First-principles data

compound  symmetry  system  functional  remark  result
Ca3VO4  Pm-3m  temperature: 300  r²SCAN+U  without scattering by spins  maximum directional κL at 300 K from the r2SCAN+U phonon Boltzmann transport equation 17.11 W/(m·K); average κL at 300 K without isotope scattering (r2SCAN+U, phonon BTE) 17.28 W/(m·K); κL along a at 300 K (BTE, r2SCAN+U) 17.11 W/(m·K); lattice thermal conductivity along the b axis at 300 K (BTE, r2SCAN+U) 17.11 W/(m·K); c-axis lattice thermal conductivity at 300 K from the Boltzmann transport equation with r2SCAN+U 17.11 W/(m·K)
CsMnCrF7  C2  temperature: 300  r²SCAN+U  without scattering by spins  maximum directional κL at 300 K from the r2SCAN+U phonon Boltzmann transport equation 1.91 W/(m·K); average κL at 300 K without isotope scattering (r2SCAN+U, phonon BTE) 1.50 W/(m·K); κL along a at 300 K (BTE, r2SCAN+U) 1.91 W/(m·K); lattice thermal conductivity along the b axis at 300 K (BTE, r2SCAN+U) 0.74 W/(m·K); c-axis lattice thermal conductivity at 300 K from the Boltzmann transport equation with r2SCAN+U 1.89 W/(m·K)
MnTiO4  Cmmm  temperature: 300  r²SCAN+U  without scattering by spins  maximum directional κL at 300 K from the r2SCAN+U phonon Boltzmann transport equation 31.18 W/(m·K); average κL at 300 K without isotope scattering (r2SCAN+U, phonon BTE) 22.72 W/(m·K); κL along a at 300 K (BTE, r2SCAN+U) 19.18 W/(m·K); lattice thermal conductivity along the b axis at 300 K (BTE, r2SCAN+U) 17.41 W/(m·K); c-axis lattice thermal conductivity at 300 K from the Boltzmann transport equation with r2SCAN+U 31.18 W/(m·K)
CrThAsO6  P-31c  temperature: 300  r²SCAN+U  without scattering by spins  maximum directional κL at 300 K from the r2SCAN+U phonon Boltzmann transport equation 10.35 W/(m·K); average κL at 300 K without isotope scattering (r2SCAN+U, phonon BTE) 10.06 W/(m·K); κL along a at 300 K (BTE, r2SCAN+U) 10.35 W/(m·K); lattice thermal conductivity along the b axis at 300 K (BTE, r2SCAN+U) 10.35 W/(m·K); c-axis lattice thermal conductivity at 300 K from the Boltzmann transport equation with r2SCAN+U 9.39 W/(m·K)
perovskite lutetium chromite  -  temperature: 300  r²SCAN+U  without scattering by spins  maximum directional κL at 300 K from the r2SCAN+U phonon Boltzmann transport equation 9.18 W/(m·K); average κL at 300 K without isotope scattering (r2SCAN+U, phonon BTE) 8.51 W/(m·K); κL along a at 300 K (BTE, r2SCAN+U) 8.47 W/(m·K); lattice thermal conductivity along the b axis at 300 K (BTE, r2SCAN+U) 9.18 W/(m·K); c-axis lattice thermal conductivity at 300 K from the Boltzmann transport equation with r2SCAN+U 7.75 W/(m·K)
CsRbTi4V6O24  R-3  temperature: 300  r²SCAN+U  -  maximum directional κL at 300 K from the r2SCAN+U phonon Boltzmann transport equation 1.49 W/(m·K); average κL at 300 K without isotope scattering (r2SCAN+U, phonon BTE) 1.44 W/(m·K); four-phonon contribution to the total scattering rate of heat-carrying phonons at 300 K (BTE, r2SCAN+U) 22.5 %; phonon mean free path at 50% cumulative lattice thermal conductivity at 300 K (BTE, r2SCAN+U) 1.4 nm; κL along a at 300 K (BTE, r2SCAN+U) 1.41 W/(m·K); lattice thermal conductivity along the b axis at 300 K (BTE, r2SCAN+U) 1.41 W/(m·K)
SrCu2O2  I41/amd  temperature: 300  r²SCAN+U  -  maximum directional κL at 300 K from the r2SCAN+U phonon Boltzmann transport equation 3.02 W/(m·K); average κL at 300 K without isotope scattering (r2SCAN+U, phonon BTE) 2.86 W/(m·K); four-phonon contribution to the total scattering rate of heat-carrying phonons at 300 K (BTE, r2SCAN+U) 18.4 %; phonon mean free path at 50% cumulative lattice thermal conductivity at 300 K (BTE, r2SCAN+U) 10.7 nm; κL along a at 300 K (BTE, r2SCAN+U) 2.75 W/(m·K); lattice thermal conductivity along the b axis at 300 K (BTE, r2SCAN+U) 2.75 W/(m·K)
MoO(OH)  Pmn21  temperature: 300  r²SCAN+U  without scattering by spins  maximum directional κL at 300 K from the r2SCAN+U phonon Boltzmann transport equation 38.48 W/(m·K); average κL at 300 K without isotope scattering (r2SCAN+U, phonon BTE) 39.65 W/(m·K); κL along a at 300 K (BTE, r2SCAN+U) 36.04 W/(m·K); lattice thermal conductivity along the b axis at 300 K (BTE, r2SCAN+U) 34.38 W/(m·K); c-axis lattice thermal conductivity at 300 K from the Boltzmann transport equation with r2SCAN+U 38.48 W/(m·K)
MgNiO2  R-3m  temperature: 300, grain: 20  r²SCAN+U  without scattering by spins  maximum directional κL at 300 K from the r2SCAN+U phonon Boltzmann transport equation 27.38 W/(m·K); average κL at 300 K without isotope scattering (r2SCAN+U, phonon BTE) 27.40 W/(m·K); κL along a at 300 K (BTE, r2SCAN+U) 27.38 W/(m·K); lattice thermal conductivity along the b axis at 300 K (BTE, r2SCAN+U) 27.38 W/(m·K); c-axis lattice thermal conductivity at 300 K from the Boltzmann transport equation with r2SCAN+U 22.72 W/(m·K)
ScMo(BO3)2  R-3  temperature: 300  r²SCAN+U  without scattering by spins  maximum directional κL at 300 K from the r2SCAN+U phonon Boltzmann transport equation 24.64 W/(m·K); average κL at 300 K without isotope scattering (r2SCAN+U, phonon BTE) 23.70 W/(m·K); κL along a at 300 K (BTE, r2SCAN+U) 24.64 W/(m·K); lattice thermal conductivity along the b axis at 300 K (BTE, r2SCAN+U) 24.64 W/(m·K); c-axis lattice thermal conductivity at 300 K from the Boltzmann transport equation with r2SCAN+U 19.07 W/(m·K)
Ba2SrNi3O9  R-3c  temperature: 300  r²SCAN+U+rVV10  -  maximum directional κL at 300 K from the r2SCAN+U phonon Boltzmann transport equation 2.45 W/(m·K); average κL at 300 K without isotope scattering (r2SCAN+U, phonon BTE) 1.88 W/(m·K); four-phonon contribution to the total scattering rate of heat-carrying phonons at 300 K (BTE, r2SCAN+U) 23.4 %; phonon mean free path at 50% cumulative lattice thermal conductivity at 300 K (BTE, r2SCAN+U) 5.7 nm; κL along a at 300 K (BTE, r2SCAN+U) 1.57 W/(m·K); lattice thermal conductivity along the b axis at 300 K (BTE, r2SCAN+U) 1.57 W/(m·K)
Mg4NiO5  I4/mmm  temperature: 300  r²SCAN+U  without scattering by spins  maximum directional κL at 300 K from the r2SCAN+U phonon Boltzmann transport equation 34.08 W/(m·K); average κL at 300 K without isotope scattering (r2SCAN+U, phonon BTE) 32.69 W/(m·K); κL along a at 300 K (BTE, r2SCAN+U) 34.08 W/(m·K); lattice thermal conductivity along the b axis at 300 K (BTE, r2SCAN+U) 34.08 W/(m·K); c-axis lattice thermal conductivity at 300 K from the Boltzmann transport equation with r2SCAN+U 23.82 W/(m·K)
γ-dinickel orthosilicate  -  temperature: 300  r²SCAN+U  without scattering by spins  maximum directional κL at 300 K from the r2SCAN+U phonon Boltzmann transport equation 29.13 W/(m·K); average κL at 300 K without isotope scattering (r2SCAN+U, phonon BTE) 29.90 W/(m·K); κL along a at 300 K (BTE, r2SCAN+U) 29.13 W/(m·K); lattice thermal conductivity along the b axis at 300 K (BTE, r2SCAN+U) 29.13 W/(m·K); c-axis lattice thermal conductivity at 300 K from the Boltzmann transport equation with r2SCAN+U 29.13 W/(m·K)
dimolybdenum trioxide (Mo2O3)  R-3c  temperature: 300  r²SCAN+U  without scattering by spins  maximum directional κL at 300 K from the r2SCAN+U phonon Boltzmann transport equation 41.09 W/(m·K); average κL at 300 K without isotope scattering (r2SCAN+U, phonon BTE) 31.42 W/(m·K); κL along a at 300 K (BTE, r2SCAN+U) 24.46 W/(m·K); lattice thermal conductivity along the b axis at 300 K (BTE, r2SCAN+U) 24.46 W/(m·K); c-axis lattice thermal conductivity at 300 K from the Boltzmann transport equation with r2SCAN+U 41.09 W/(m·K)
NiPd4O5  Ama2  temperature: 300  r²SCAN+U  without scattering by spins  maximum directional κL at 300 K from the r2SCAN+U phonon Boltzmann transport equation 41.30 W/(m·K); average κL at 300 K without isotope scattering (r2SCAN+U, phonon BTE) 37.33 W/(m·K); κL along a at 300 K (BTE, r2SCAN+U) 41.30 W/(m·K); lattice thermal conductivity along the b axis at 300 K (BTE, r2SCAN+U) 28.09 W/(m·K); c-axis lattice thermal conductivity at 300 K from the Boltzmann transport equation with r2SCAN+U 33.70 W/(m·K)
oxovanadium(IV) sulfate (VO(SO4))  C2  temperature: 300  r²SCAN+U  without scattering by spins  maximum directional κL at 300 K from the r2SCAN+U phonon Boltzmann transport equation 9.22 W/(m·K); average κL at 300 K without isotope scattering (r2SCAN+U, phonon BTE) 6.67 W/(m·K); κL along a at 300 K (BTE, r2SCAN+U) 9.21 W/(m·K); lattice thermal conductivity along the b axis at 300 K (BTE, r2SCAN+U) 2.71 W/(m·K); c-axis lattice thermal conductivity at 300 K from the Boltzmann transport equation with r2SCAN+U 8.03 W/(m·K)